Computed values

Crystal, Symmetry, Case, Method, E_f [eV]
NiBaSe₂O₈, R3̄, "neutral vacant oxygen site (Vac_{O}) (3-fold site), 36-atom supercell, referenced to the pure elements", PBEsol, 0.9
SnSi₇C₂Ge₆, Imm2, "neutral vacant silicon site (Vac_{Si}) (next to 2 C and 2 Ge), 32-atom supercell, referenced to the pure elements", r2SCAN, 0.2